γ-HMnO2, point defect N_O (3-fold site), 1 out of 16
functional: HSEsol
computed maximum bandgap in the neighbourhood of the Fermi energy: 1.943 eV
computed HOMO-LUMO gap: 1.943 eV
M_tot per cell: 1 μ_B
maximum atom-resolved spin moment: 3.303 μ_B

cubic TiSrO3 (Pm-3m, cubic), point defect V_Sr^×, calculated in a cell of 40 atoms
functional: r²SCAN
computed maximum bandgap in the neighbourhood of the Fermi energy: 2.399 eV
computed HOMO-LUMO gap: 0.000 eV
experiment: undoped TiSrO3 (Pm-3m): band gap 3.2 eV (bulk)